First-principles data

PBEsol predicts that a neutral H interstitial in bcc Fe (Im-3m) (32-atom cell) has a greatest distance moved by any host atom of 0.079 Å. rev-vdW-DF2 predicts that the neutral oxygen interstitial in tellurium-I (supercell of 27 atoms) has a greatest distance moved by any host atom of 0.422 Å. PBE gives a neutral zinc-on-silicon antisite defect in zinc silicon nitride (P3m1, #156) (supercell of 36 atoms) a greatest distance moved by any host atom of 0.248 Å. PBEsol gives the neutral carbon interstitial in Be4ReGa (F-43m, #216) (supercell of 24 atoms) a greatest distance moved by any host atom of 0.451 Å. PBE predicts that a neutral As interstitial in In6PAs3Sb2 (P3m1) (36-atom cell) has a greatest distance moved by any host atom of 0.503 Å. PBE+D3(BJ) gives a neutral native selenium interstitial in Mo2S3Se (P3m1, #156) (supercell of 24 atoms) a greatest distance moved by any host atom of 0.985 Å. PBEsol predicts that a neutral Si interstitial in diamond cubic Si (Fd-3m) (32-atom cell) has a greatest distance moved by any host atom of 0.122 Å. rev-vdW-DF2 predicts that the neutral lithium interstitial in WMoSeTe3 (P3m1, #156) (supercell of 24 atoms) has a greatest distance moved by any host atom of 0.096 Å. PBE+D3(BJ) predicts that a neutral native bromine interstitial in Bi2BrI5 (Cm, #8) (supercell of 24 atoms) has a greatest distance moved by any host atom of 1.549 Å. r2SCAN gives a neutral native cadmium interstitial in ScCd3 (P6_3/mmc, #194) (supercell of 24 atoms) a greatest distance moved by any host atom of 2.081 Å. PBEsol gives the neutral copper interstitial in Ga2AlPAs2 (P3m1, #156) (supercell of 24 atoms) a greatest distance moved by any host atom of 0.044 Å. PBEsol gives a neutral native platinum interstitial in moncheite (platinum ditelluride) (supercell of 27 atoms) a greatest distance moved by any host atom of 0.190 Å.